* Fe5Al8 (space group I-43m), Co substituting for Fe (12-fold site), 1 in 10: DFT-r2SCAN density of states within about 0.4 eV of the Fermi level 0.402 states/eV per atom, spin polarisation near the Fermi level -37.56 %, net spin moment of the cell 15.78 μB, largest spin moment on one atom 2.232 μB
* orthorhombic PtCu5Zn6 (space group #71), point defect Cu_Zn× (next to 7 Cu, 1 Pt and 4 Zn), 36-atom cell: DFT-r2SCAN (remark: doubtful: it relaxed to a cell whose proportions differ from the given one's by over 8%) density of states within about 0.4 eV of the Fermi level 0.263 states/eV per atom
* cubic MoCr2 (space group #227), point defect V_Mo×, 24-atom cell: vdW-DF2 density of states within about 0.4 eV of the Fermi level 1.136 states/eV per atom
* SrPt3P (space group C2/m), Ba substituting for Sr, 1 in 6: HSE12s (remark: doubtful: the cells may differ in a second way, such as a distortion that only some of them made, so their differences needn't come from the stated change) density of states within about 0.4 eV of the Fermi level 0.237 states/eV per atom
* tetragonal Nb3Te2 (space group #139): BEEF-vdW density of states within about 0.4 eV of the Fermi level 0.574 states/eV per atom
* monoclinic TiHf2TaSe8 (space group #12): HISS density of states within about 0.4 eV of the Fermi level 0.257 states/eV per atom
* tetragonal PtNi2 (space group #141): DFT-r2SCAN density of states within about 0.4 eV of the Fermi level 1.099 states/eV per atom, spin polarisation near the Fermi level -72.92 %, largest spin moment on one atom 0.950 μB
* monoclinic TaW2MoAs6 (space group #8): DFT (LDA) density of states within about 0.4 eV of the Fermi level 0.425 states/eV per atom
* La2Pd4Ge3Si (space group P-4m2), Ag substituting for Pd (site 1 of 3), 1 in 16: DFT-r2SCAN density of states within about 0.4 eV of the Fermi level 0.475 states/eV per atom
* tetragonal LaTiAlGe2 (space group #119), point defect Ti_Al×, 25-atom cell: r2SCAN+SOC density of states within about 0.4 eV of the Fermi level 0.696 states/eV per atom
* TiPt3CuAg (space group Pm): DFT-PBEsol density of states within about 0.4 eV of the Fermi level 0.431 states/eV per atom, energy of mixing from TiPt3Ag2 and TiPt3Cu2 in the Cmmm structure 17.70 meV/atom
* rhombohedral Hf2IrAl3 (space group #166): optB88-vdW density of states within about 0.4 eV of the Fermi level 0.656 states/eV per atom
* rutile vanadium(IV) oxide (space group #136), point defect Lu_V, 1 in 8: PBEsol+U density of states within about 0.4 eV of the Fermi level 0.175 states/eV per atom, spin polarisation near the Fermi level 99.45 %, net spin moment of the cell 6 μB, largest spin moment on one atom 1.129 μB
* tetragonal YSc2Pt9 (space group #123): DFT-r2SCAN density of states within about 0.4 eV of the Fermi level 0.622 states/eV per atom
* Mg10Zn3Ga3 (space group P-62m): DFT-HSE06 density of states within about 0.4 eV of the Fermi level 0.308 states/eV per atom
* tetragonal FeRh3Al2 (space group #123), point defect Mn_Fe, 1 in 4: r2SCAN+rVV10 density of states within about 0.4 eV of the Fermi level 0.322 states/eV per atom, spin polarisation near the Fermi level -32.40 %, net spin moment of the cell 18.16 μB, largest spin moment on one atom 4.038 μB